1. Si2N2O in Cmc2_1, uniaxially strained by -1% along [001]: DFT-r2SCAN E_strain 1.360 meV/atom, uniaxial tensile stress (negative in compression) -3.312 GPa
2. AlB4N5 in I-4m2, under biaxial strain of -1.5% in the (001) plane: DFT-PBEsol E_strain 6.973 meV/atom, average in-plane stress (tensile positive) -11.43 GPa
3. 211 MAX phase V2AlC, under biaxial strain of -0.5% in the (10-10) plane: PET-OMAD-S (machine-learned potential) E_strain 0.581 meV/atom, average in-plane stress (tensile positive) -1.692 GPa
4. MoFe3Si2 in P4/mmm, uniaxial ε_[001] = +1.6%, ε⊥ = 0: MACE-MPA-0 (machine-learned potential) E_strain 2.884 meV/atom, uniaxial tensile stress (negative in compression) 4.955 GPa
5. Pb2O3 in P2_1/c, uniaxially strained by +3% along [100]: DFT-PBEsol E_strain 4.584 meV/atom, uniaxial tensile stress (negative in compression) 3.134 GPa
6. BaSr3Mg2As4 in Cm, uniaxially strained by -0.75% along [001]: DFT-PBEsol E_strain 0.224 meV/atom, uniaxial tensile stress (negative in compression) -0.328 GPa
7. Ge5SSe2Te2 in R3m, under biaxial strain of +2% in the (0001) plane: PET-OMat-S (machine-learned potential) E_strain 4.144 meV/atom, average in-plane stress (tensile positive) 1.338 GPa
8. Ti3TaNb2W3Al3 in Imm2, under biaxial strain of +1% in the (001) plane: DFT-HSE06 E_strain 2.321 meV/atom, average in-plane stress (tensile positive) 2.282 GPa
9. Al2O3 in Cmc21, +3% biaxial strain in the (001) plane, other dimensions held: DFT-PBEsol E_strain 19.30 meV/atom, average in-plane stress (tensile positive) 7.980 GPa
10. Ge2SSe3 in Cm, under biaxial strain of -3.6% in the (001) plane: r2SCAN+D3(BJ) E_strain 16.17 meV/atom, average in-plane stress (tensile positive) -2.679 GPa
11. LiZrRhSn in F-43m, ε_biax = -2.25% in the (001) plane, all other strains zero: SevenNet-l3i5 (machine-learned potential) E_strain 15.70 meV/atom, average in-plane stress (tensile positive) -7.065 GPa
12. Mg2HgZn2Te5 in R3m, +6.75% shear strain between [0001] and [11-20]: DFT-PBEsol E_strain 5.447 meV/atom, shear stress σs 0.824 GPa
13. ZrTiSi in I4/mmm, +2.4% biaxial strain in the (001) plane: PET-OMat-S (machine-learned potential) E_strain 14.25 meV/atom, average in-plane stress (tensile positive) 5.130 GPa
14. Al2NP in R3m, under biaxial strain of -3.6% in the (0001) plane: HSE06+D3(BJ) E_strain 32.11 meV/atom, average in-plane stress (tensile positive) -11.13 GPa
15. stannite-type Cu2ZnSnS4, uniaxially strained by -1.5% along [100]: DFT (LDA) E_strain 0.752 meV/atom, uniaxial tensile stress (negative in compression) -0.827 GPa
16. CsCl-type TiCo, under +6.75% shear between [001] and [110]: DFT (LDA) (remark: doubtful) E_strain 10.67 meV/atom, shear stress σs 4.210 GPa
17. Mg2CdZnO4 in I-42m, +1.6% biaxial strain in the (001) plane: r2SCAN+D3(BJ) E_strain 1.451 meV/atom, average in-plane stress (tensile positive) 1.107 GPa
18. Cs2MgH4 in I4/mmm, ε_biax = +2.4% in the (100) plane, all other strains zero: DFT-r2SCAN E_strain 2.516 meV/atom, average in-plane stress (tensile positive) 0.795 GPa
19. WMoO6 in R3m, -1% uniaxial strain along [0001]: DFT-r2SCAN E_strain 0.659 meV/atom, uniaxial tensile stress (negative in compression) -1.495 GPa
20. 2H-CrS2, under +3.6% shear between [11-20] and [0001]: PET-MAD-S 1.6+D3(BJ) (machine-learned potential) E_strain 0.834 meV/atom, shear stress σs 0.404 GPa
21. wurtzite ZnS in P63mc, -1.2% uniaxial strain along [11-20]: DFT-PBEsol E_strain 1.024 meV/atom, uniaxial tensile stress (negative in compression) -1.145 GPa
22. InMnGaF6 in P312, -3% biaxial strain in the (0001) plane: PET-OMat-S (machine-learned potential) E_strain 8.326 meV/atom, average in-plane stress (tensile positive) -2.553 GPa
23. B3 MgSe, under biaxial strain of +2.4% in the (001) plane: DFT-PBEsol E_strain 3.338 meV/atom, average in-plane stress (tensile positive) 0.854 GPa
24. γ-TeO2 in P2_12_12_1, uniaxially strained by -1.2% along [100]: DFT-r2SCAN E_strain 0.430 meV/atom, uniaxial tensile stress (negative in compression) -0.713 GPa